DFT results

the gas-phase dissociation SnH3(NCO) → SnH3 + NCO / B2GP-PLYP-D3(BJ)//ωB97X-D3(BJ) (remark: not checked against measurements) / bond dissociation energy D_0 4.02 eV
gas-phase dissociation n-C3F7I → CF3CF2CFI + F, parent molecule: heptafluoro-1-iodopropane / ωB97M-V//ωB97X-D3(BJ) (remark: not checked against measurements) / bond dissociation energy D_0 4.84 eV
gas-phase dissociation Si(vinyl)Cl3 → Si(vinyl)Cl2 + Cl / B2GP-PLYP-D3(BJ)//ωB97X-D3(BJ) (remark: not checked against measurements) / bond dissociation energy D_0 4.68 eV
gas-phase dissociation Hf(NMe2) → Hf + NMe2 / r²SCAN-D4//ωB97X-D3(BJ) (remark: not checked against measurements; an atom's spin-orbit lowering may be too small) / bond dissociation energy D_0 3.84 eV
gas-phase dissociation Hf(OMe)4(NHMe2) → Hf(OMe)4 + HNMe2 / r²SCAN-D4//ωB97X-D3(BJ) (remark: not checked against measurements) / bond dissociation energy D_0 0.76 eV
gas-phase dissociation TiCp(NH2)2 → Ti(NH2)2 + Cp / ωB97M-V//ωB97X-D3(BJ) (remark: not checked against measurements) / bond dissociation energy D_0 4.21 eV
the gas-phase dissociation TeCl(NEtMe) → TeCl + NEtMe / ωB97M-V//ωB97X-D3(BJ) (remark: not checked against measurements) / bond dissociation energy D_0 1.90 eV
gas-phase dissociation Li(Me-amd) → Li + Me-amd, Me-amd: N,N'-dimethylacetamidinato / PBE0-D3(BJ)//ωB97X-D3(BJ) (remark: not checked against measurements) / bond dissociation energy D_0 3.56 eV